{"compound": "hexagonal RuN₃O₃Br", "space_group": "P6₃mc, #186", "system": "with the lattice vectors of FeN₃O₃Br", "method": "r2SCAN+D3(BJ)", "CBM effective mass [m₀]": 7.50}
{"compound": "cubic Pb₂AlBiO₆", "space_group": "Fm-3m, #225", "method": "MACE-MPA-0 (machine-learned potential)", "remark": "without LO-TO splitting", "highest phonon wavenumber at q = 0 (without LO–TO splitting) [cm-1]": 676}
{"compound": "monoclinic ZnGa₂SnN₄", "space_group": "Pm, #6", "method": "PET-OMAD-S (machine-learned potential)", "cell volume per atom [Å3/atom]": 12.4}
{"compound": "monoclinic IrAuS₄", "space_group": "P2/m, #10", "system": "(001)-plane biaxial strain: +1.5%", "method": "TASK", "remark": "doubtful", "reciprocal of the direction-averaged inverse hole effective mass [m₀]": 0.746}
{"compound": "orthorhombic Ca₂Co₂CuO₅", "space_group": "Amm2, #38", "system": "(001)-plane biaxial strain: +2%", "method": "DFT-PBEsol", "total magnetic moment per atom [μB/atom]": 0.38}
{"compound": "Au2AgIn2Sn", "space_group": "R3m", "system": "-1.2% biaxial strain in the (0001) plane", "method": "DFT-r2SCAN", "calculated band-gap energy [eV]": 0.00}
{"compound": "monoclinic Ca₂N₂Br", "space_group": "C2/c, #15", "system": "(010)-plane biaxial strain: +0.5%", "method": "DFT-r2SCAN", "cell volume per atom [Å3/atom]": 18.2}
{"compound": "ScNiBi2", "space_group": "P4/nmm", "method": "PET-OMat-S (machine-learned potential)", "E_form [eV atom⁻¹]": -0.30}